Calculated properties

HSE06 predicts that a Zr dopant on a Hf site complexed with an O-site vacancy in monoclinic HfO2 (charge -1, spin 1/2, on the O site with 4 Hf at a mean 2.20 Å, about C1 symmetry, nucleus: Hf with 7 O at 2.05 to 2.26 Å, 3.41 Å from the atom with the most spin) has a net spin within the atom's Voronoi cell of 0.003 electrons and a Nd↑ − Nd↓ in the atom's PAW sphere of 0.003 electrons.

HSE06 predicts that Mg on Si's site next to Si on C's site in 4H-SiC in P63mc (4H polytype, charge +3, spin 1/2, on the quasi-cubic site of C and the quasi-cubic site of Si, about Cs symmetry, nucleus: Si with 3 C at 1.83 to 1.91 Å and 1 Mg at 2.37 Å, with the most spin, mean of 2 alike) has a net spin within the atom's Voronoi cell of 0.257 electrons, a l = 0 projected spin population in the atom's PAW sphere of 0.017 electrons, an integrated p spin density inside the atomic PAW sphere of 0.113 electrons and a Nd↑ − Nd↓ in the atom's PAW sphere of 0.007 electrons.

r2SCAN on HSE06 geometries predicts that a N dopant on a P site complexed with a P antisite on the In site in InP (charge +1, spin 1/2, about C3v symmetry, nucleus: P with 1 P at 2.26 Å and 3 In at 2.61 to 2.65 Å, 4.57 Å from the atom with the most spin, mean of 3 alike) (remark: this charge is never the stable one) has a net spin within the atom's Voronoi cell of 0.012 electrons.

HSE06 predicts that a substitutional In atom complexed with a substitutional Te atom in Si (charge 0, spin 1/2, about C3v symmetry, nucleus: Si with 4 Si at 2.35 to 2.36 Å, 3.63 Å from the atom with the most spin, mean of 6 alike) (remark: the cell is far too small for this state) has a net spin within the atom's Voronoi cell of 0.012 electrons, a l = 0 projected spin population in the atom's PAW sphere of 0.001 electrons and a Nd↑ − Nd↓ in the atom's PAW sphere of 0.001 electrons.